DFT results

[DFT (PBEsol)] orthorhombic ordered SnS0.5Se0.5 in Amm2, #38, 2D sheet, thickness 1 layer (remark: doubtful): EA = 3.44 eV
[DFT (PBE)] CdZnSe2 in Cm, (010) surface, 4.1 Å film: EA = 3.49 eV
[DFT (PBEsol)] (010)-oriented monoclinic Al3NPSb surface in Cm, #8, film thickness 5.4 Å: EA = 4.74 eV
[AM05] (010)-oriented monoclinic ordered Ga0.75Al0.25As surface in Cm, #8, film thickness 6.1 Å: EA = 4.63 eV
[SCAN] CaCl2 in Fm-3m, (111) surface, 11.5 Å film: EA = 2.05 eV
[HSE06@PBE] monoclinic BiNbO4 (bismuth orthoniobate) in P2/c, #13, (010) surface, film thickness 5.7 Å: EA = 3.86 eV
[optB88-vdW] hexagonal MoSSe in P63mc, #186, 2D sheet, thickness of 2 layers (remark: doubtful): EA = 3.86 eV
[vdW-DF2] monoclinic SnPtS2Se2 in C2/m, #12, 2D sheet, thickness 1 layer: EA = 5.17 eV
[HSE06@PBE] monoclinic ordered Sn0.5Ge0.5Se in P21/m, #11, 2D sheet, thickness of 3 layers (remark: doubtful: the step to a band edge, which was taken from another method's bands, may not hold here): EA = 3.29 eV
[PW91] ZnS2 in Pa-3, (001) surface, 6.0 Å film: EA = 3.72 eV
[DFT (PBEsol)] (100)-oriented orthorhombic CsCNS surface in Pnma, #62, film thickness 15.9 Å: EA = 1.28 eV
[PBE0@PBE] trigonal ordered Hf0.25Zr0.75Se2 in P-3m1, #164, 2D sheet, thickness 1 layer: EA = 4.42 eV